Calculated properties

GaN, phosphorus substitutional on nitrogen adjacent to the hydrogen interstitial, charge 0, spin 1/2, about Cs symmetry, nucleus: Ga with 3 N at 1.92 to 1.94 Å, 1 H at 2.09 Å and 1 P at 2.24 Å, 2.09 Å from the atom with the most spin | hybrid DFT (HSE06) (remark: this charge is never the stable one) | e²qQ/h for ⁶⁹Ga 18.0 MHz | EFG asymmetry parameter η 0.22 | integrated spin magnetization in the atom's Voronoi volume 0.039 electrons | atomic s spin population ρs (PAW sphere) 0.008 electrons | Np↑ − Np↓ in the atom's PAW sphere 0.015 electrons | Nd↑ − Nd↓ in the atom's PAW sphere 0.009 electrons